Q: What does hybrid DFT (HSE06) give for SiRu2O6 in P-31m (remark: doubtful)?
A: The lowest optical phonon frequency at Γ (imaginary shown as negative) is -910.5 cm^-1.

Q: What does r²SCAN+D3(BJ) give for O1 S1 Sb2 Se1 in P1 (remark: doubtful: the cells may differ in a second way, such as a distortion that only some of them made, so their differences needn't come from the stated change)?
A: The mean atomic volume is 23.0 Å³ per atom.